First-principles data

With v2-sregTM, we obtain for RuPt₃ (#221) an average DOS within approximately ±0.4 eV of the Fermi level of 1.451 states/eV per atom. Calculations on CoPt₃Si₈ (#221) with r²SCAN yield an average DOS within approximately ±0.4 eV of the Fermi level of 0.164 states/eV per atom, a maximum phonon frequency at Γ (simulation cell) of 433.2 cm-1 and a mixing energy relative to CoSi₂ and PtSi₂ in the Fm3̄m structure of -15.79 meV per atom. Calculations on Pd₆AgAu₃Sn₂ (#8) with HSE yield an average DOS within approximately ±0.4 eV of the Fermi level of 0.246 states/eV per atom. With SCAN, we obtain for 1T-NbTe2 (P-3m1) an average DOS within approximately ±0.4 eV of the Fermi level of 0.571 states/eV per atom. Calculations on TaNb₂Hg₆In₃ (#65) (same cell size and shape as TaNb₂Au₆In₃) with BEEF-vdW yield an average DOS within approximately ±0.4 eV of the Fermi level of 0.654 states/eV per atom. Calculations on MoWNb₂S₄Se₄ (#25) with LDA yield an average DOS within approximately ±0.4 eV of the Fermi level of 0.469 states/eV per atom. Calculations on YSi (P21/m) with HSE12s yield an average DOS within approximately ±0.4 eV of the Fermi level of 0.436 states/eV per atom and a maximum phonon frequency at Γ (simulation cell) of 350.5 cm-1. With LDA, we obtain for HfTa₂Pt₂S₁₀ (#12) ((100) biaxial strain, ε = +1.5%) an average DOS within approximately ±0.4 eV of the Fermi level of 0.322 states/eV per atom. Calculations on ScTiZr6Cu4 (I4mm) (-2.4% biaxial strain in the (001) plane) with r²SCAN yield an average DOS within approximately ±0.4 eV of the Fermi level of 0.685 states/eV per atom, a strain energy Es of 9.615 meV per atom and a mean in-plane normal stress in the tension-positive convention of -3.334 GPa. With LDA (VWN), we obtain for SrCaNi₂Ag₂Si₄ (#21) an average DOS within approximately ±0.4 eV of the Fermi level of 0.542 states/eV per atom. With WC, we obtain for Hf₂Nb₂PdIn (#6) an average DOS within approximately ±0.4 eV of the Fermi level of 0.847 states/eV per atom. With HSE, we obtain for Ag₂Sn (#63) an average DOS within approximately ±0.4 eV of the Fermi level of 0.239 states/eV per atom. With GGA-PBEsol, we obtain for Ti₃C₂P (#194) an average DOS within approximately ±0.4 eV of the Fermi level of 0.392 states/eV per atom, a GH of 130.5 GPa, a Young's modulus E in the Hill approximation of 326.5 GPa, a stiffness matrix element C11 of 339.1 GPa, a stiffness matrix element C12 of 149.3 GPa and a stiffness matrix element C13 of 152.2 GPa. Calculations on Zr₄Fe₄AlGa (#12) with HSE yield an average DOS within approximately ±0.4 eV of the Fermi level of 0.405 states/eV per atom and a maximum phonon frequency at Γ (simulation cell) of 349.2 cm-1. Calculations on NaLi₂S₉ (#44) with r²SCAN yield an average DOS within approximately ±0.4 eV of the Fermi level of 0.171 states/eV per atom and a maximum phonon frequency at Γ (simulation cell) of 567.4 cm-1. Calculations on Co₆ZnGaPb₄ (#191) with PBEsol+SOC yield an average DOS within approximately ±0.4 eV of the Fermi level of 1.166 states/eV per atom, a largest atomic spin magnetic moment of 0.868 μ_B and a largest magnitude of the atomic orbital moment μL of 0.100 μ_B.